* VMn2Ge [P4/mmm]: PBEsol+SOC net magnetization 0.24 μ_B/atom
* trigonal Mg1 Mn1 O6 Te1 [P312, no. 149]: mTASK (remark: not the ground state) net magnetization 0.33 μ_B/atom